Simulation summary

surface reaction Al(CH3)2Cl* + ZrF4* → Al(CH3)2ClF* + ZrF3* on Al-terminated D0_23-ZrAl3(110) / optB88-vdW//rev-vdW-DF2 (remark: the same calculation in rev-vdW-DF2 missed its lab check; only an estimate, as no saddle converged; further bonds break past the saddle) / activation barrier from the separately adsorbed reactants 1.37 eV
Ti-O bond-breaking reaction in wet etching of Ti silicate by aqueous HF (cluster model Ti(OH)3-OSi(OH)3), 3 additional explicit H₂O, etchant at 1 mol L⁻¹, path starting with binding of the new group at the metal center / PBE0-D3(BJ)/SMD//B3LYP-D4 (remark: this method missed its lab check; the change with temperature is unreliable; the metal has fewer neighbors than in many solids, so may react far more easily than its film; the metal may hold too few waters; ωB97M-V's barriers on metals are below measured ones; forms with a further bridge, which can be much lower, were left out) / log10 of the Eyring rate per bond in s⁻¹ (80 °C, 1 mol/L of etchant) 6.7
O vacancy near the interface of a SiO2 layer on the polar faces of GaN, 1.8 Å into the amorphous SiO2 from interface 2, the N face, (000-1), of GaN against SiO2, total charge +1, reaction: H in the O vacancy → the vacancy + H on a nearby anion / DFT-r2SCAN (remark: one path at one site in one model; not checked against measurements) / forward barrier 1.40 eV / reverse barrier 0.86 eV / reaction energy (final less initial state) 0.53 eV
hexagonal La2O3(0001) + 7.5 HF/nm² (adsorbed on the bare surface), in-plane supercell area: 1.20 nm2 / HSE06//r2SCAN+rVV10 (remark: a rebuilt layer, which a real surface needn't reach) / highest occupied level of the slab's upper half (relative to vacuum) -4.30 eV / lowest unoccupied level of the slab's upper half (relative to vacuum) -0.72 eV
amorphous Ga-Zn mixed oxide with a molar Ga-to-Zn ratio of 2:1, 48 Ga atoms, pristine structure from quench run 4 / DFT-r2SCAN (remark: not checked against measurements; a learned potential made the glass) / standard deviation over atoms of the initial-state Ga 1s shift 0.24 eV / lowest initial-state Ga 1s binding-energy shift (relative to their mean) -0.40 eV / highest initial-state Ga 1s binding-energy shift (relative to their mean) 0.47 eV
perovskite-phase BaTiO3 with Pb occupying 4 of the Ba sites in 8 formula units, 1 SQS cell, unstressed, sp. gr. P42mc, a_pc ≤ b_pc ≤ c_pc / DFT-PBEsol (remark: not checked against measurements; the cell is polar, so this may be a frozen ferroelectric's response; includes local shifts around the defects) / ionic polarization from formal charges 39.4 μC/cm²
a-As2Se3, reaction As-Se + NH3 → As-NH2 + H-Se of one molecule with one As-Se bond, one typical site, d(As–Se) = 2.41 Å, ∠As–Se–As = 94°, attacked As coordination 3 Se, leaving Se coordination 2 As, molecule not yet present / r2SCAN+rVV10 (remark: a learned potential made the glass) / Bader charge of the attacked As 0.48 e / Bader charge of the leaving Se -0.34 e
C (space group Fd-3m), O_C center, charge -2, Cs but nearly C2v symmetry, atom: the defect's O, with 2 C as neighbours / DFT-r2SCAN / on-site force constant (stiffest axis, with all other atoms held) 54.1 eV/Å² / on-site force constant (middle axis, with all other atoms held) 29.5 eV/Å² / on-site force constant (softest axis, with all other atoms held) 10.7 eV/Å²
Zr at an Ti site in a-Ti35Al15N50, averaged over sites / PBEsol on r2SCAN geometries (remark: not checked against measurements; a learned potential made the glass; some hops don't start from their lowest state; sites were chosen for an easy hop of the host's atom) / barrier to hop into a neighbouring Ti vacancy 0.58 eV
reaction NbHCp2* → NbCp2* + H* on Si-terminated NbSi2(10-12) / harmonic transition-state theory on RPBE//rev-vdW-DF2 (remark: an adsorbate's ring lies on the surface, and has nearly left its metal; the surface itself rearranges; the barrier may be far too high, as the path may not begin at the reactant's lowest pose) / log10 of the backward rate constant in s⁻¹ (300 °C, per site at unit coverages) 5.8
transition structure for WO(HCOO)(OH)Cl2 formation by gas-phase addition of HCOOH to WO2Cl2, step 2 of 2 on the singlet surface / ωB97X-D3(BJ) / magnitude of the imaginary frequency 52 cm-1 / total Hirshfeld charge on the first reactant's atoms 0.03 e
polar orthorhombic (Pca21) HfO2 with N on 3.12% of the anion sites and compensating vacancies on 1.56% of the O sites, biaxially strained (-2%) (001) film, Hf32O61N2 cell, single-domain reversal with the polar and non-polar spacer layers swapping roles / r2SCAN+rVV10 (remark: not checked against measurements) / switching barrier 88.1 meV per formula unit / energy of the reversed state relative to the start, with the dopants left in place 38.7 meV per formula unit / spontaneous polarization (half the charge switched along c) 57.8 μC/cm²